Simulation summary

Q: What does GGA-PBE give for Cl$_{6}$CsNb [P-31c]?
A: The density is 2.19 g/cm³, the energy above competing phases is 14 meV/atom and the cohesive energy is 3.59 eV/atom.

Q: What does rev-vdW-DF2 give for CdI2-type Br$_{2}$Ti?
A: The formation energy is -1.11 eV per atom.
Measurements on it find a formation enthalpy of -402 kJ/mol (298.15 K).

Task: estimate the HSE result for As$_{2}$CsLiMn$_{2}$ [P4mm].
Answer: net magnetic moment 0.00 μB per atom

Task: estimate the r2SCAN+rVV10 result for BaF$_{11}$PPb$_{2}$ [P-1].
Answer: volume 14.0 Å³ per atom